Computed values

With DFT-HSE06, we obtain for Vac_N in wurtzite GaN (P6₃mc) (charge 0, spin 1/2, about Cs symmetry, nucleus: Ga with 4 N at 1.94 to 1.96 Å, 6.05 Å from the atom with the most spin, mean of 2 alike) (remark: the isotropic part lacks core polarization) an isotropic hf interaction constant a of ⁶⁹Ga of 28.1 MHz and an anisotropic part (A∥ − a_iso)/2 of the ⁶⁹Ga hyperfine interaction of 2.18 MHz.